Formula, Symmetry, System, Functional, Remark, Result
Cd6Se5Te, "Pm, monoclinic", "As_Se defect (site 3 of 5), 1 out of 10", HSE03, doubtful, calculated maximum gap around the Fermi energy 0.625 eV; cell spin magnetic moment 0.000 μB; maximum local spin moment 0.000 μB
Ca2AlSi, Amm2, "(010) surface, 11.1 Å film", r²SCAN+D3(BJ)-ATM, -, surface formation energy 1.08 J/m2